Calculated properties

* zinc-blende magnesium selenide (F$\bar{4}$3m): HSE06 hybrid DFT volume per atom 26 A^3/atom
* MgYAu$_{2}$Zn$_{2}$ (P$\bar{3}$m1), (11$\bar{2}$0) surface, 4.4 Å thick film: HSE06 hybrid DFT D(E) averaged from about 0.2 eV below to about 0.2 eV above E$_{F}$ 0.563 states/eV per atom
* ordered HfS$_{0.25}$Se$_{0.25}$Te$_{1.5}$ (Pm), neutral interstitial O atom, 24-site supercell, all Δμ = 0 relative to the elemental phases: r²SCAN+D3(BJ) (remark: doubtful) formation enthalpy -4.1 eV
* ScNb$_{2}$B$_{6}$ (P6/mmm), (10$\bar{1}$0) surface, 9.3 Å thick film: HSE06 hybrid DFT (remark: doubtful: it includes the strain energy of another functional's geometry) surface energy per unit area 3.9 J/m2
* Mg$_{2}$TiAu$_{3}$ (P4/mmm), (101) surface, 9.1 Å thick film: r²SCAN+D3(BJ)-ATM magnetic moment per atom 0.2 Bohr magnetons per atom
* RuRh2NiAl4 (Amm2): r2SCAN meta-GGA cell parameter a 4.155 Å, b lattice parameter 5.963 Å, lattice parameter c 8.304 Å, density 7.643 g/cm³, ⟨d$_{NN}$⟩ 2.539 Å, average bond length from Ru to its 8 closest atoms 2.552 Å
* BaMgBiH (P3m1), (11-20) surface, 4.8 Å film: r2SCAN meta-GGA EA 2.5 eV
* NbWS$_{3}$Te (Pmm2): DFT-LDA D(E) averaged from about 0.4 eV below to about 0.4 eV above E$_{F}$ 0.465 states/eV per atom
* LaIrPdGa$_{2}$ (P4/nmm), (100) surface, 8.5 Å thick film: HSE06 hybrid DFT work function Φ 3.7 eV
* GaAlS2Se (Cm): DFT (PBEsol) transverse acoustic velocity v$_{T}$ in polycrystalline form 2.450 km s⁻¹, Debye temperature derived from elastic moduli 286.4 K
* La$_{5}$As$_{4}$Bi (R$\bar{3}$m), (11$\bar{2}$0) surface, 4.4 Å thick film: HSE06 hybrid DFT calculated band gap E$_{g}$ 1.4 eV
* Hf3WO8 (P2), neutral O vacancy (site 1 of 4), 24-atom cell: DFT (PBEsol) D(E) averaged from about 0.4 eV below to about 0.4 eV above E$_{F}$ 0.392 states/eV per atom
* ordered TiSi$_{1.25}$Ge$_{0.75}$ (Cm): PET-OMat-S (machine-learned potential) ΔH$_{f}$ -0.5 eV/atom
* Pd6SiSb2 (P31m): DFT-LDA D(E) averaged from about 0.4 eV below to about 0.4 eV above E$_{F}$ 0.351 states/eV per atom
* AgPt$_{3}$Cu$_{2}$Al$_{10}$ (Amm2): MACE-MPA-0 (machine-learned potential) transverse acoustic velocity v$_{T}$ in polycrystalline form 1.738 km s⁻¹, Debye temperature derived from elastic moduli 237.2 K
* TiRu2Ni2Al3 (Cm), Mo substituting for Ti, 1 in 4: r2SCAN meta-GGA cell parameter a 5.726 Å, b lattice parameter 12.03 Å, lattice parameter c 3.008 Å, average bond length at the dopant site (14 nearest neighbors) 2.741 Å, change in cell volume per atom 0.340 %
* ordered WS$_{1.5}$Te$_{0.25}$Se$_{0.25}$ (Pm): r²SCAN+D3(BJ) ΔH$_{f}$ -0.8 eV/atom
* chalcopyrite-type zinc germanium phosphide, Nb on the Ge site, 1 of 8 replaced: AM05 net magnetic moment of the simulation cell (spin only) 0.995 Bohr magnetons, largest single-site spin moment (m$_{max}$) 0.627 Bohr magnetons
* ordered ZnS$_{0.8}$Te$_{0.2}$ (I$\bar{4}$), (100) surface, 17.4 Å thick film: r2SCAN meta-GGA surface energy per unit area 0.9 J/m2
* YFe$_{2}$O$_{4}$ (C2/m), neutral Y-site vacancy, periodic cell with 28 atoms: r²SCAN+rVV10 (remark: doubtful: the moment doesn't fit the electron count, so bands are partly filled on this k-mesh) net magnetic moment of the simulation cell (spin only) 0.587 Bohr magnetons, largest single-site spin moment (m$_{max}$) 3.738 Bohr magnetons
* CaYCu2Ga4 (Amm2), (110) surface, 8.9 Å film: vdW-DF3-opt1 (remark: doubtful: it includes the strain energy of another functional's geometry) surface energy per unit area 1.4 J/m2
* Fe4CoAl, (110) film, about 8 Å thick: HSE06 hybrid DFT (remark: doubtful: the cells may be in different spin or electronic states, so their differences needn't come from the stated change) D(E) averaged from about 0.2 eV below to about 0.2 eV above E$_{F}$ 0.333 states/eV per atom, spin polarisation in the vicinity of the Fermi level -28.75 %
* ordered Sn$_{0.25}$Ge$_{0.75}$O$_{2}$ (C2/m), neutral O-site vacancy (site 2 of 3), 36-site supercell, all Δμ = 0 relative to the elemental phases: DFT-LDA (remark: doubtful: it includes the strain energy of another functional's geometry) formation enthalpy 4.4 eV
* CuGaTe$_{2}$ (copper gallium telluride) (P3m1): mBEEF D(E) averaged from about 0.2 eV below to about 0.2 eV above E$_{F}$ 0.181 states/eV per atom, average v$_{F}$ 2.947 10⁵ m/s